Ti3Pt3Ge2Si in Imm2, neutral Pt_Ge center, 36-atom cell
functional: r2SCAN
mean outward relaxation of the nearest neighbours around the defect: 0.135 Å
maximum atomic displacement in the host lattice: 0.143 Å

Hf2TaNb3C6 in P-3m1, neutral V_C center (next to 3 Hf and 3 Nb), 48-atom cell
functional: r2SCAN
mean outward relaxation of the nearest neighbours around the defect: 0.065 Å
maximum atomic displacement in the host lattice: 0.085 Å

HfNbMn2 in Fm-3m, neutral Hf vacancy, 32-atom cell
functional: PBEsol
mean outward relaxation of the nearest neighbours around the defect: -0.037 Å
maximum atomic displacement in the host lattice: 0.078 Å

Au12CuIn3 in Amm2, neutral In vacancy (site 2 of 2), 32-atom cell
functional: r2SCAN
mean outward relaxation of the nearest neighbours around the defect: -0.061 Å
maximum atomic displacement in the host lattice: 0.119 Å

Ti5Cu3Al2 in P3m1, neutral Al-on-Cu antisite (site 3 of 3), 40-atom cell
functional: r2SCAN
mean outward relaxation of the nearest neighbours around the defect: 0.031 Å
maximum atomic displacement in the host lattice: 0.076 Å

Sr2LaInTe4 in P2/m, neutral V_Sr center (site 1 of 2), 32-atom cell
functional: r2SCAN
mean outward relaxation of the nearest neighbours around the defect: 0.152 Å
maximum atomic displacement in the host lattice: 0.233 Å

Mg2Cd3Se2Te3 in Imm2, neutral V_Cd center (site 1 of 3), 30-atom cell
functional: r2SCAN
mean outward relaxation of the nearest neighbours around the defect: -0.168 Å
maximum atomic displacement in the host lattice: 0.239 Å

CsPrS2 in P63/mmc, neutral V_Cs center, 32-atom cell
functional: PBEsol
mean outward relaxation of the nearest neighbours around the defect: 0.086 Å
maximum atomic displacement in the host lattice: 0.091 Å